Relaxed structures from a DFT study of Mg on In's site at the In core of the 30° Shockley partial in InP (F-43m)

They can include metastable forms and reference structures, such as a clean host or a free molecule. Learned potentials proposed many of the starting structures, and made any amorphous part.

The defect in the dipole's cell (In287MgP288, charge +2, net moment 1 μB), relaxed in r2SCAN:
576
Lattice="22.3452 -20.4671 0.9988 21.172 20.4671 -0.9253 0 0 16.707" pbc="T T T"
P 13.006 9.781 -0.399
P 27.513 9.78 -0.251
In 15.434 10.624 -0.277
In 29.909 10.643 -0.334
P 15.463 13.193 -0.261
P 17.895 6.388 -0.221
P 25.145 6.376 -0.18
In 20.314 7.226 -0.183
In 27.549 7.228 -0.229
P 20.284 9.782 -0.207
In 22.698 10.627 -0.199
P 22.698 13.184 -0.169
In 17.89 14.037 -0.182
In 25.105 14.034 -0.201
P 22.811 2.967 -0.091
In 17.968 3.836 -0.146
In 25.21 3.824 -0.107
P 17.956 16.602 -0.095
P 25.128 16.589 -0.123
In 20.386 17.468 -0.071
In 15.861 0.441 0.041
P 13.523 -0.48 0.141
P 20.547 -0.43 0.055
In 22.95 0.417 0.052
In 20.705 -2.982 0.179
In 13.549 -3.034 0.293
In 27.999 -2.997 0.262
P 30.524 -7.242 0.402
P 32.966 -3.764 0.391
In 11.176 -6.564 0.481
In 32.942 -6.359 0.496
P 11.227 -4.05 0.491
P 8.738 -7.284 0.618
In 6.346 -3.009 0.733
In 35.417 -3.018 0.801
P 6.388 -0.446 0.867
In 4.056 0.466 0.983
P 35.707 -0.456 1.149
P 42.925 -0.437 1.082
In 40.534 0.435 1.14
P 4.406 3 1.237
In 6.86 3.827 1.301
In 35.966 3.931 1.446
P 6.92 6.384 1.421
P 35.976 6.466 1.544
P 9.973 -0.638 1.628
In 33.554 0.71 1.577
In 9.359 7.193 1.621
P 11.893 2.919 1.719
P 33.57 3.166 1.706
P 31.134 9.828 1.732
In 11.793 10.651 1.671
In 14.303 3.821 1.85
P 14.245 6.379 1.769
P 28.772 6.395 1.847
In 31.168 7.282 1.758
P 16.653 9.786 1.822
In 26.312 10.628 1.846
P 21.526 6.377 1.913
In 16.668 7.226 1.856
In 23.936 7.224 1.908
P 23.905 9.779 1.887
In 19.074 10.629 1.879
P 19.091 13.19 1.908
P 26.305 13.182 1.873
In 21.508 14.041 1.927
P 19.185 2.976 1.964
P 26.427 2.97 1.982
In 21.595 3.823 1.986
In 28.816 3.841 1.952
P 21.563 16.601 2.012
In 23.977 17.467 1.99
P 24.195 -0.442 2.139
P 31.402 -0.425 2.133
In 12.243 0.407 2.144
In 19.353 0.428 2.147
In 26.587 0.424 2.129
In 21.942 -16.615 2.233
P 16.953 -0.426 2.191
P 19.525 -17.478 2.273
P 22.006 -14.058 2.325
In 24.425 -13.21 2.336
In 21.998 -6.389 2.343
P 21.935 -3.835 2.272
In 17.104 -2.978 2.302
In 24.345 -2.994 2.287
In 17.209 -13.174 2.381
P 17.207 -10.626 2.417
P 24.447 -10.65 2.371
In 19.616 -9.784 2.37
In 26.868 -9.81 2.421
P 19.587 -7.231 2.357
P 26.862 -7.246 2.394
In 14.753 -6.399 2.444
P 14.711 -3.844 2.407
P 29.252 -3.834 2.379
In 31.675 -2.983 2.436
In 29.284 -6.405 2.472
In 9.962 -3.103 2.473
P 31.725 -10.696 2.568
In 12.373 -9.811 2.564
P 12.358 -7.264 2.604
P 34.16 -7.234 2.611
In 7.534 -6.437 2.715
In 36.594 -6.42 2.819
P 7.558 -3.886 2.771
In 7.821 0.426 2.797
P 36.645 -3.847 2.898
In 39.092 -3.009 2.993
P 2.96 -0.44 3.088
In 0.574 0.436 3.138
P 39.289 -0.446 3.205
In 36.937 0.493 3.267
P 8.135 2.925 3.374
P 37.095 3.029 3.537
In 10.594 3.718 3.747
P 10.584 6.303 3.731
In 34.738 7.28 3.651
Mg 32.349 3.935 3.8
P 32.369 6.425 3.796
In 13.001 7.203 3.84
P 13.006 9.779 3.779
In 29.931 10.656 3.833
In 27.559 7.238 3.936
P 27.528 9.793 3.924
In 15.43 10.628 3.901
P 15.455 13.198 3.918
P 15.528 2.969 3.975
P 30.043 3.02 4.02
In 17.953 3.817 4.036
P 17.888 6.375 3.956
P 25.155 6.379 3.994
In 20.307 7.222 3.995
P 20.286 9.78 3.969
In 22.701 10.631 3.976
P 22.714 13.192 4.006
In 17.882 14.037 3.995
In 25.125 14.05 3.974
P 22.817 2.97 4.082
In 25.215 3.826 4.063
P 17.939 16.6 4.081
P 25.188 16.612 4.05
In 20.366 17.461 4.106
P 27.789 -0.462 4.238
P 20.594 -0.436 4.222
In 15.663 0.424 4.241
In 22.986 0.421 4.216
In 30.127 0.511 4.186
P 23.128 -17.476 4.318
In 25.553 -16.615 4.33
In 18.34 -16.6 4.372
P 25.626 -14.059 4.428
In 20.805 -13.198 4.419
P 23.211 -7.241 4.439
In 18.38 -6.389 4.448
P 18.322 -3.837 4.383
P 25.573 -3.848 4.393
In 20.723 -2.987 4.355
In 27.989 -3.009 4.443
P 13.224 -0.436 4.369
P 18.392 -14.047 4.459
In 28.052 -13.218 4.5
P 28.087 -10.655 4.521
P 20.816 -10.641 4.457
In 16.004 -9.79 4.517
In 23.231 -9.798 4.456
P 15.978 -7.241 4.514
In 25.629 -6.406 4.47
In 13.477 -2.986 4.474
P 13.608 -10.648 4.613
In 30.514 -9.818 4.637
P 30.524 -7.24 4.581
P 32.969 -3.768 4.58
In 11.114 -6.356 4.666
In 32.944 -6.363 4.676
P 11.058 -3.766 4.684
P 8.734 -7.259 4.793
In 6.434 -3.001 4.901
In 35.417 -3.004 4.986
P 6.729 -0.441 4.99
In 4.285 0.425 5.124
P 35.685 -0.437 5.331
P 42.857 -0.444 5.263
In 40.477 0.44 5.321
P 4.443 2.979 5.401
In 6.884 3.81 5.458
P 6.931 6.373 5.583
In 35.946 3.931 5.665
P 35.972 6.466 5.722
In 9.364 7.194 5.79
In 11.794 10.653 5.848
In 33.539 0.706 5.891
P 11.843 2.884 5.926
P 33.542 3.158 5.879
In 31.165 7.281 5.857
P 31.132 9.827 5.911
In 14.275 3.79 6.038
P 14.231 6.356 5.95
P 28.769 6.399 6.02
In 16.658 7.212 6.031
P 16.649 9.776 5.995
In 26.311 10.622 6.017
P 19.191 2.975 6.137
In 28.79 3.845 6.058
P 21.528 6.376 6.087
In 23.938 7.221 6.079
P 23.904 9.776 6.061
In 19.072 10.623 6.053
P 19.093 13.186 6.078
P 26.299 13.175 6.054
In 21.51 14.041 6.098
In 23.983 17.475 6.146
P 26.409 2.968 6.166
In 21.6 3.822 6.159
P 21.57 16.601 6.175
P 16.973 -0.436 6.287
P 24.177 -0.446 6.326
P 31.373 -0.444 6.303
In 19.367 0.426 6.281
In 26.565 0.421 6.306
P 19.513 -17.476 6.448
In 21.93 -16.611 6.411
P 22 -14.056 6.501
In 24.417 -13.202 6.514
P 24.443 -10.645 6.547
P 19.584 -7.233 6.542
In 21.995 -6.393 6.524
P 14.711 -3.855 6.533
P 21.931 -3.838 6.457
In 17.103 -2.987 6.457
In 24.34 -2.997 6.466
In 17.208 -13.175 6.561
P 17.205 -10.627 6.603
In 19.614 -9.786 6.551
In 26.866 -9.809 6.601
P 26.859 -7.247 6.571
In 14.758 -6.408 6.6
P 29.246 -3.84 6.56
In 31.669 -2.995 6.625
In 12.106 0.4 6.564
P 31.727 -10.696 6.742
In 12.372 -9.819 6.688
P 12.36 -7.272 6.692
In 29.281 -6.409 6.652
P 34.16 -7.233 6.791
In 7.528 -6.452 6.901
In 9.927 -3.102 6.913
In 36.591 -6.409 7
P 7.528 -3.905 6.991
P 36.638 -3.834 7.086
In 39.088 -3.007 7.174
P 2.99 -0.428 7.175
In 7.68 0.443 7.223
In 0.596 0.437 7.252
P 39.27 -0.445 7.4
In 36.907 0.483 7.48
P 8.091 2.962 7.575
P 9.932 -0.629 7.738
P 37.107 3.02 7.726
In 34.762 7.303 7.825
In 10.562 3.737 7.943
P 10.575 6.317 7.91
In 32.336 3.943 7.983
P 32.353 6.479 7.968
In 12.997 7.205 8.016
P 13.007 9.781 7.954
In 29.91 10.641 8.005
P 15.558 2.974 8.148
P 17.896 6.387 8.131
In 27.548 7.229 8.106
P 20.285 9.782 8.145
P 27.513 9.78 8.102
In 15.433 10.625 8.074
P 15.464 13.195 8.087
P 29.99 3.01 8.172
In 17.969 3.834 8.207
In 25.203 3.823 8.245
P 25.145 6.375 8.172
In 20.314 7.225 8.169
In 22.699 10.626 8.152
P 22.699 13.183 8.183
In 17.892 14.036 8.168
In 25.106 14.034 8.15
P 17.96 16.599 8.248
P 25.129 16.589 8.228
P 22.806 2.966 8.264
In 20.389 17.468 8.277
P 27.779 -0.451 8.409
P 20.546 -0.432 8.405
In 15.863 0.44 8.394
In 22.949 0.415 8.396
In 30.136 0.479 8.358
P 23.137 -17.477 8.482
In 25.564 -16.617 8.488
In 20.704 -2.984 8.531
P 13.524 -0.48 8.495
In 18.346 -16.601 8.554
P 25.63 -14.061 8.594
P 18.394 -14.049 8.636
In 20.806 -13.199 8.598
P 20.819 -10.643 8.635
In 23.233 -9.799 8.635
P 23.214 -7.242 8.617
In 18.365 -6.385 8.627
In 25.63 -6.404 8.648
P 18.298 -3.83 8.562
P 25.573 -3.846 8.57
In 13.55 -3.035 8.646
In 27.986 -3.002 8.62
In 28.06 -13.231 8.667
P 28.089 -10.664 8.695
In 15.986 -9.784 8.695
P 15.957 -7.231 8.695
P 13.574 -10.615 8.79
In 30.515 -9.823 8.813
P 30.524 -7.244 8.759
In 11.176 -6.565 8.832
P 11.227 -4.051 8.844
P 32.97 -3.768 8.762
In 32.943 -6.361 8.856
P 8.738 -7.285 8.969
In 6.347 -3.009 9.085
In 35.414 -2.966 9.175
P 6.389 -0.446 9.217
In 4.056 0.466 9.332
P 42.933 -0.438 9.423
P 35.624 -0.404 9.539
In 40.543 0.434 9.473
P 4.408 3 9.588
In 6.861 3.827 9.654
In 35.956 3.927 9.839
P 6.921 6.383 9.774
P 35.975 6.462 9.895
P 9.973 -0.638 9.982
In 9.36 7.193 9.975
In 11.795 10.65 10.026
P 11.893 2.918 10.073
P 33.54 3.168 10.081
P 14.245 6.378 10.122
In 31.138 7.306 10.061
P 31.13 9.843 10.085
In 14.303 3.821 10.203
P 28.759 6.4 10.198
In 16.669 7.224 10.208
P 16.654 9.785 10.172
P 23.904 9.78 10.24
In 19.075 10.628 10.231
In 26.311 10.629 10.197
P 26.304 13.184 10.226
P 19.185 2.975 10.319
P 26.419 2.97 10.34
In 21.594 3.822 10.341
In 28.8 3.85 10.274
P 21.526 6.377 10.267
In 23.936 7.225 10.259
P 19.092 13.189 10.258
In 21.509 14.041 10.279
In 23.979 17.466 10.341
P 21.565 16.6 10.362
P 31.303 -0.453 10.474
P 16.955 -0.426 10.545
P 24.174 -0.445 10.493
In 12.244 0.407 10.497
In 19.356 0.427 10.501
In 26.561 0.421 10.479
In 33.533 0.691 10.494
P 19.532 -17.48 10.621
In 21.945 -16.615 10.583
P 21.929 -3.838 10.626
In 24.338 -2.997 10.641
P 22.006 -14.06 10.677
In 17.212 -13.175 10.736
In 24.425 -13.212 10.689
P 24.445 -10.653 10.725
In 19.614 -9.786 10.724
P 26.856 -7.252 10.748
P 19.584 -7.233 10.711
In 21.995 -6.392 10.697
P 29.235 -3.845 10.736
In 17.105 -2.979 10.655
P 17.204 -10.627 10.771
In 26.866 -9.814 10.774
In 14.754 -6.399 10.797
In 29.276 -6.412 10.827
P 14.711 -3.844 10.761
In 9.961 -3.103 10.826
In 31.654 -2.992 10.795
P 31.726 -10.696 10.922
In 12.375 -9.808 10.912
P 12.357 -7.262 10.958
P 34.163 -7.235 10.967
In 7.534 -6.438 11.065
P 7.558 -3.886 11.124
In 36.598 -6.419 11.167
P 36.66 -3.848 11.241
In 7.819 0.426 11.151
In 39.109 -3.017 11.343
P 2.965 -0.441 11.437
P 39.353 -0.461 11.549
In 0.58 0.436 11.483
In 36.994 0.427 11.603
P 8.134 2.925 11.728
P 37.115 2.985 11.885
In 34.777 7.288 12.004
In 10.593 3.717 12.1
P 10.584 6.302 12.085
P 13.007 9.777 12.133
In 32.34 4.02 12.173
P 32.346 6.533 12.154
In 13.001 7.201 12.193
In 29.924 10.663 12.188
P 15.527 2.969 12.329
P 17.888 6.375 12.31
P 25.152 6.381 12.349
In 20.307 7.222 12.348
In 27.551 7.245 12.291
P 20.285 9.781 12.323
P 27.524 9.797 12.278
In 15.432 10.624 12.252
In 22.7 10.633 12.33
P 15.459 13.192 12.265
In 17.886 14.031 12.349
In 25.124 14.051 12.328
P 22.817 2.97 12.439
P 30.018 2.992 12.357
In 17.952 3.817 12.39
In 25.213 3.828 12.422
P 22.713 13.193 12.36
P 17.948 16.593 12.435
P 25.186 16.613 12.405
In 20.372 17.458 12.459
P 27.744 -0.456 12.599
P 20.591 -0.436 12.579
In 15.665 0.424 12.595
In 22.983 0.421 12.577
In 30.102 0.436 12.561
P 23.133 -17.476 12.668
In 18.346 -16.606 12.72
In 25.556 -16.615 12.682
P 18.321 -3.837 12.737
P 25.566 -3.849 12.748
In 20.722 -2.988 12.71
P 13.224 -0.435 12.722
P 18.395 -14.052 12.81
P 25.628 -14.058 12.781
In 20.807 -13.199 12.772
P 20.815 -10.643 12.81
In 23.23 -9.799 12.809
P 23.209 -7.242 12.793
In 18.38 -6.39 12.802
In 25.626 -6.407 12.825
In 13.476 -2.985 12.827
In 27.98 -3.005 12.798
In 28.054 -13.218 12.854
P 28.089 -10.654 12.874
In 16.005 -9.789 12.872
P 15.977 -7.241 12.868
P 30.528 -7.238 12.933
P 32.982 -3.76 12.926
P 13.603 -10.643 12.967
In 30.516 -9.816 12.99
In 11.113 -6.354 13.02
In 32.947 -6.355 13.028
P 11.058 -3.764 13.038
P 8.733 -7.254 13.147
In 6.432 -3.001 13.254
In 35.443 -3.007 13.33
P 6.727 -0.441 13.344
In 4.282 0.425 13.479
P 42.883 -0.448 13.616
P 35.791 -0.464 13.696
In 40.51 0.438 13.672
In 33.557 0.684 13.68
P 4.442 2.979 13.756
In 6.883 3.81 13.812
P 6.931 6.373 13.937
In 35.977 3.929 13.988
P 35.981 6.463 14.078
In 9.364 7.193 14.143
P 33.572 3.144 14.209
In 11.794 10.653 14.201
P 11.842 2.884 14.28
P 14.231 6.356 14.304
In 31.137 7.309 14.27
P 16.649 9.777 14.35
P 31.13 9.846 14.268
In 14.274 3.79 14.392
In 28.802 3.853 14.436
P 21.527 6.377 14.442
P 28.758 6.402 14.377
In 16.658 7.213 14.385
In 23.936 7.224 14.436
P 23.902 9.778 14.416
In 19.071 10.623 14.408
In 26.308 10.624 14.375
P 19.092 13.186 14.436
P 26.298 13.177 14.409
P 19.191 2.976 14.491
P 26.422 2.971 14.518
In 21.599 3.823 14.515
In 21.51 14.041 14.453
P 21.569 16.601 14.533
In 23.982 17.476 14.502
P 16.973 -0.435 14.642
P 31.458 -0.395 14.631
In 19.367 0.427 14.638
P 24.175 -0.443 14.69
In 26.561 0.423 14.681
P 19.526 -17.477 14.795
In 21.94 -16.609 14.762
P 21.931 -3.836 14.812
In 17.103 -2.986 14.812
In 24.341 -2.995 14.823
P 22.004 -14.054 14.855
In 17.218 -13.173 14.913
In 24.42 -13.199 14.867
P 24.447 -10.642 14.9
In 19.616 -9.785 14.905
P 19.585 -7.231 14.896
P 26.865 -7.241 14.924
In 21.996 -6.391 14.879
P 14.711 -3.853 14.887
P 29.257 -3.827 14.906
In 12.105 0.4 14.918
P 17.206 -10.625 14.957
In 12.375 -9.813 15.049
In 26.869 -9.804 14.954
P 12.36 -7.269 15.046
In 14.759 -6.406 14.955
In 29.286 -6.397 15.001
In 31.675 -2.949 14.951
P 31.727 -10.696 15.096
P 34.162 -7.233 15.142
In 7.527 -6.451 15.257
In 36.598 -6.424 15.349
P 7.527 -3.904 15.346
In 9.926 -3.101 15.267
P 36.656 -3.854 15.429
In 39.1 -3.01 15.528
P 2.99 -0.428 15.534
In 0.596 0.437 15.616
In 7.678 0.443 15.577
P 39.315 -0.451 15.751
In 36.959 0.48 15.809
P 8.09 2.961 15.929
P 9.931 -0.629 16.092
P 37.124 3.016 16.057
In 34.768 7.304 16.183
In 10.561 3.737 16.297
In 32.359 3.938 16.328
P 10.575 6.317 16.264
P 32.361 6.475 16.33
In 12.997 7.206 16.37
P 15.557 2.974 16.502
P 30.008 3.015 16.536
In 30.183 0.481 16.693
P 23.136 -17.476 16.839
In 25.563 -16.617 16.844
P 27.819 -0.444 16.765
In 18.36 -16.6 16.899
P 25.631 -14.06 16.948
P 18.299 -3.828 16.916
P 25.583 -3.84 16.923
P 18.399 -14.048 16.99
In 20.81 -13.196 16.952
In 28.06 -13.23 17.021
P 28.089 -10.663 17.048
P 20.822 -10.641 16.988
In 23.236 -9.796 16.988
P 15.958 -7.23 17.049
P 23.219 -7.238 16.97
In 18.366 -6.384 16.981
In 25.635 -6.399 17.001
P 13.576 -10.614 17.146
In 15.988 -9.783 17.05
In 30.515 -9.821 17.165
